DFT results

BC$_{2}$Sc$_{2}$ (I4/mmm), -0.75% biaxial strain in the (001) plane
functional: WC
computed E$_{g}$: 0.00 eV

S$_{4}$Se$_{6}$V$_{5}$ (P3m1)
functional: rev-vdW-DF2
computed E$_{g}$: 0.00 eV

Rb2CdGeSe4 (I-4), I-4 order with 100% unlike pairs
functional: GW (G0W0 from r2SCAN)
computed E$_{g}$: 2.81 eV

C$_{31}$H$_{19}$N$_{3}$ (Cc), -1% biaxial strain in the (001) plane
functional: SCC-DFTB+LJ (tight binding)
computed E$_{g}$: 2.78 eV

BMg$_{2}$N$_{3}$Zn (P6$_{3}$/mmc), -1.5% biaxial strain in the (0001) plane
functional: DFT (r2SCAN)
cell volume per atom: 11.8 Å³/atom

15R-zinc sulfide, +4.5% biaxial strain in the (0001) plane
functional: DFT (LDA)
m$_{e}$*: 0.16 m0
lab value: unstrained ZnS (phase not stated): electron mass = 0.28 m_e (300 K)

GeSb2S4 (I-4m2)
functional: DFT (LDA)
remark: doubtful: it includes the strain energy of another functional's geometry
enthalpy of formation: -0.31 eV atom⁻¹

Ge$_{2}$Te$_{5}$ (C2/m), +3.6% shear strain between [100] and [010]
functional: hybrid DFT (HSE06)
computed lowest direct bandgap: 0.745 eV
total energy per atom referenced to zero strain: 1.388 meV per atom
σ$_{shear}$: 0.467 GPa

GePb$_{5}$Sn$_{4}$ (R3m)
functional: DFT (r2SCAN)
N(E) within ~0.2 eV of E$_{F}$: 0.192 states/eV per atom

AgCu3Zn4 (P4/mmm), -1.5% uniaxial strain along [001]
functional: DFT (r2SCAN)
cell volume per atom: 13.2 Å³/atom

GePTe$_{2}$Zr$_{2}$ (P$\bar{4}$m2), on the lattice of Zr2GeAsTe2
functional: MS-PBEl
N(E) within ~0.2 eV of E$_{F}$: 0.307 states/eV per atom

chalcopyrite silver aluminum selenide, -0.8% uniaxial strain along [110]
functional: hybrid DFT (HSE06)
computed E$_{g}$: 2.36 eV
lab value: unstrained AgAlSe2 (chalcopyrite, I-42d): band gap = 2.55 eV